Simulation summary

Gd3Ni13C2 (P6/mmm) by PBE+U -> magnetic moment 1.1 μB/atom
SrPbO2 (Pma2) by r²SCAN -> average electron effective mass 0.26 m_e
SiWO5 (Amm2) by PET-OMat-S (machine-learned potential) -> V/N 12 A^3/atom
FeSi (Pm-3m) by vdW-DF -> V/N 11 A^3/atom
LiLaMgP2 (Pmmm) by GGA-PBE -> ρ_calc 4.002 g/cm^3, average distance from each atom to its closest neighbor 2.622 Å, a-axis length 4.102 Å, length of lattice vector b 4.104 Å, cell parameter along the c axis 5.721 Å, mean distance between the magnesium site and the 8 closest atoms 2.781 Å
Ba2ScTaO6 (P4/mmm), ordered, space group P4/mmm, 67% unlike pairs by GGA-PBEsol (remark: doubtful) -> hole conductivity effective mass (directional harmonic mean) 0.718 m_e
Sc2C (discandium carbide) (P-3m1) by GGA-PBE (remark: doubtful) -> direction-averaged Drude plasma frequency 2.641 eV, unscreened plasma energy in the basal plane 3.004 eV, c-axis unscreened plasma energy 1.696 eV, c-axis resistivity–mean free path product 36.84 10⁻¹⁶ Ω m²
rutile iridium dioxide, ε_biax = +1.5% in the (001) plane, all other strains zero by MACE-MPA-0 (machine-learned potential) -> strain-induced change in total energy 8.034 meV atom⁻¹, mean in-plane stress σ_∥ (positive = tensile) 7.466 GPa
W3Mo2N5 (Cm) by r²SCAN -> a-axis length 7.562 Å, length of lattice vector b 2.858 Å, cell parameter along the c axis 9.961 Å, ρ_calc 13.30 g/cm^3, average distance from each atom to its closest neighbor 2.144 Å, β (conventional cell) 109.3 deg
Cu2InAlO4 (P-3m1) by SevenNet-0 (machine-learned potential) -> frequency of the lowest Γ-point optical mode (negative values denote imaginary frequencies) 41.44 1/cm
Si5GeN8 (Pm), under uniaxial strain of -1.5% in the [100] direction by GGA-PBEsol -> maximum first-shell bond length around nitrogen 1.840 Å, mean lateral strain ε_lat 0.437 %
trigonal tellurium by PBE+D3(BJ) -> a-axis length 4.297 Å, cell parameter along the c axis 5.958 Å, ρ_calc 6.670 g/cm^3, average distance from each atom to its closest neighbor 2.936 Å, min. Te–1NN distance 2.936 Å, maximum first-shell bond length around tellurium 2.936 Å [expt.: a = 4.457, c = 5.929 Å (trigonal, 300 K), density = 6.24 g/cm³ (hexagonal-rhombohedral, 293 K)]
Lu2AgTl (Fm-3m), at 6 GPa by optB88-vdW -> computed band gap 0.0 eV
SiGeO4 (P1) by SCAN -> computed band gap 4.6 eV
Si2CGe (P-4m2), +1% biaxial strain in the (001) plane by PBE+D3(BJ) -> frequency of the lowest Γ-point optical mode (negative values denote imaginary frequencies) 145.1 1/cm
LiCoF4 (P21/c), -3% uniaxial strain along [100] by AM05 (remark: not the ground state) -> computed band gap 0.0 eV
InAlN2 (P3m1) by optB88-vdW -> computed lowest direct band-gap energy E_dir 0.858 eV [expt.: Al0.5In0.5N (alloy, wurtzite, P63mc): optical gap = 2.56 eV (film, sputtered on sapphire, degenerate n-type 10^20-10^21 cm-3, Burstein-Moss shifted)]
Hf3V2N5 (Immm) by GGA-PBE -> ρ_calc 10.84 g/cm^3, average distance from each atom to its closest neighbor 2.189 Å, a-axis length 3.124 Å, length of lattice vector b 4.437 Å, cell parameter along the c axis 15.64 Å, mean distance between the vanadium site and the 6 closest atoms 2.206 Å
CsInS2 (I4/mcm) by GGA-PBEsol -> static dielectric constant ε_0 8
MgSnO3 (magnesium metastannate) (R32), at the lattice parameters of CdSnO3 by HSEsol -> computed lowest direct band-gap energy E_dir 3.101 eV
Ba3HfTiO7 (I4mm) by r²SCAN (remark: doubtful) -> hole conductivity effective mass (directional harmonic mean) 5.455 m_e
NbRh (Pmma), under uniaxial strain of -1% in the [010] direction by GGA-PBEsol -> computed band gap 0.0 eV [expt.: unstrained NbRh (B19, Pmma): band gap = 0 eV (a metal, no gap)]
MnFe2Co (R-3m), -1% uniaxial strain along [11-20] by MEAM (force field) -> strain-induced change in total energy 0.587 meV atom⁻¹, uniaxial stress (+ tensile, − compressive) -1.655 GPa
Ba2TiSnO6 (Fm-3m), on the lattice of Ba2ZrSnO6 by GGA-PBEsol (remark: without LO-TO splitting) -> highest Γ-point phonon frequency 656 1/cm
TiRuIrAl (P4mm), +2.4% (110) biaxial strain by GGA-PBEsol -> V/N 14 A^3/atom
Ga2B3P5 (Imm2), +2.4% uniaxial strain along [001] by WC (remark: doubtful: the gap is so narrow that the bands may be crossed or inverted) -> computed lowest direct band-gap energy E_dir 0.715 eV
As2O5 (diarsenic pentoxide) (Fdd2), +2.4% (100) biaxial strain by LDA (remark: doubtful) -> hole conductivity effective mass (directional harmonic mean) 6.444 m_e
Ag5In (Pmm2) by PET-OMat-S (machine-learned potential) -> bulk elastic modulus 76 GPa
NiAuIn2 (C2/m) by GGA-PBE -> computed band gap 0.0 eV
LiCuGa2Se4 (I-4) by B3LYP -> computed lowest direct band-gap energy E_dir 2.413 eV
Pb2HfSnO6 (I4mm), at 2 GPa by mBJ -> computed lowest direct band-gap energy E_dir 3.823 eV
BaSrZrRuO6 (Pmmm) by GGA-PBEsol (remark: doubtful) -> electronic DOS in a window of about ±0.2 eV centered on the Fermi energy 0.411 states/eV per atom, spin polarization ratio near the Fermi energy 2.86 %, highest spin magnetic moment among all atomic sites 0.724 μ_B